According to HSE06, Ba4GaTaO8 [Cmmm] has a calculated widest band gap in the vicinity of the Fermi level of 4.850 eV and a calculated highest occupied to lowest unoccupied eigenvalue gap of 4.850 eV. At the r²SCAN+SOC level, a neutral Mg-site vacancy (14-fold site) in tetragonal Mg2Pd [#141] (48-atom cell, Mg-rich) (remark: doubtful: it includes the strain energy of another functional's geometry) shows a defect formation enthalpy ΔH_f of 1.74 eV.